Computed values

formula & case & method & remark & isotropic ²⁹Si hyperfine parameter A_iso [MHz] & ²⁹Si anisotropic HFCC A_aniso (A∥ = A_iso + 2A_aniso) [MHz] \\
\hline
4H-silicon carbide & O_C-Ti_Si associate, 4H polytype, charge +1, spin 1/2, on the hexagonal site of C and the quasi-cubic site of Si, about Cs symmetry, nucleus: Si with 4 C at 1.83 to 1.91 Å, 3.11 Å from the atom with the most spin, mean of 2 alike & DD-PBE0 on HSE06 geometries & the isotropic part lacks core polarization & -26.4 & -1.27 \\
silicon (Si) & S_Si-Nᵢ associate, charge 0, spin 1/2, about Cs symmetry, nucleus: Si with 4 Si at 2.35 to 2.36 Å, 3.87 Å from the atom with the most spin & DD-PBE0 on HSE06 geometries & the cell is far too small for this state; the isotropic part lacks core polarization & -20.6 & -0.66 \\